## CuHg$_{2}$GaSe$_{2}$S$_{2}$ (#1)
r2SCAN+rVV10+SOC results
energy of mixing from CuHg2GaSe4 and CuHg2GaS4 in the I-4 structure: 2.129 meV/atom